Calculated properties

At the r2SCAN+rVV10 and HSE06 level, CH₃CoNa₃O₇P₂ [P2₁/m, #11] shows an optical permittivity ε_opt of 2.46, an ε_ionic of 2.85, a refractive index of 1.57, a linear birefringence of 0.023, a sub-bandgap reflectance of 0.049 and an electronic contribution to the polarizability of 15.0 Å³ per formula unit.
At the HSE06 level, CuSb(PO₄)₂ [P2₁/m, #11] shows an optical permittivity ε_opt of 5.14, a refractive index of 2.27, a linear birefringence of 0.985, a sub-bandgap reflectance of 0.150 and an electronic contribution to the polarizability of 20.4 Å³ per formula unit.
At the r2SCAN+U and HSE06 level, CaZnNiF6 [P42nm] shows an optical permittivity ε_opt of 2.21, an ε_ionic of 4.29, a refractive index of 1.49, a linear birefringence of 0.030, a sub-bandgap reflectance of 0.038 and an electronic contribution to the polarizability of 7.86 Å³ per formula unit.
According to r2SCAN+U and HSE06, BiMnO(PO₄) [P2₁/c, #14] has an optical permittivity ε_opt of 3.56, an ε_ionic of 10.6, a refractive index of 1.89, a linear birefringence of 0.066, a sub-bandgap reflectance of 0.094 and an electronic contribution to the polarizability of 11.8 Å³ per formula unit.
At the HSE06 level, YPdTeO₆ [P3̄1c, #163] shows an optical permittivity ε_opt of 4.50, a refractive index of 2.12, a linear birefringence of 0.313, a sub-bandgap reflectance of 0.129 and an electronic contribution to the polarizability of 14.8 Å³ per formula unit.
At the r2SCAN and r2SCAN+rVV10 level, BaLa₂Te₄ [Cmcm, #63] (remark: has imaginary modes) shows an optical permittivity ε_opt of 7.14, a refractive index of 2.67, a linear birefringence of 0.046, a sub-bandgap reflectance of 0.207, an electronic contribution to the polarizability of 44.2 Å³ per formula unit and a highest polar LO phonon frequency of 176 1/cm.
At the r2SCAN level, Mg₂FeH₆ (magnesium iron hydride) [Fm3̄m, #225] shows an optical permittivity ε_opt of 4.81, an ε_ionic of 11.4, a refractive index of 2.19, a linear birefringence of 0.000, a sub-bandgap reflectance of 0.139 and an electronic contribution to the polarizability of 8.58 Å³ per formula unit.
According to r2SCAN and r2SCAN+rVV10, Sb₂Te₂O₇ [C2/m, #12] (remark: has imaginary modes) has an optical permittivity ε_opt of 4.80, a refractive index of 2.19, a linear birefringence of 0.381, a sub-bandgap reflectance of 0.139, an electronic contribution to the polarizability of 23.4 Å³ per formula unit and a highest polar LO phonon frequency of 784 1/cm.
According to r2SCAN, sulvanite Cu₃VS₄ [P4̄3m, #215] has an optical permittivity ε_opt of 6.84, an ε_ionic of 0.35, a refractive index of 2.61, a linear birefringence of 0.000, a sub-bandgap reflectance of 0.200 and an electronic contribution to the polarizability of 24.5 Å³ per formula unit.
At the r2SCAN and r2SCAN+rVV10 level, MgBeSn₂As₄ [I4̄, #82] shows an optical permittivity ε_opt of 11.0, an ε_ionic of 2.15, a refractive index of 3.31, a linear birefringence of 0.006, a sub-bandgap reflectance of 0.287 and an electronic contribution to the polarizability of 36.0 Å³ per formula unit.
In experiments on HfTiO4 (orthorhombic, Pbcn), the refractive index is 2.2 (film, at 550 nm, annealed, XPS Hf:Ti 0.38:0.62). At the HSE06 level, HfTiO₄ (hafnium titanate) [I4₁md, #109] shows an optical permittivity ε_opt of 4.99, a refractive index of 2.23, a linear birefringence of 0.144, a sub-bandgap reflectance of 0.146 and an electronic contribution to the polarizability of 9.39 Å³ per formula unit.
According to HSE06, Mg₃Fe₂O₇ [Cmc2₁, #36] has an optical permittivity ε_opt of 6.97, a refractive index of 2.64, a linear birefringence of 0.286, a sub-bandgap reflectance of 0.203 and an electronic contribution to the polarizability of 18.6 Å³ per formula unit.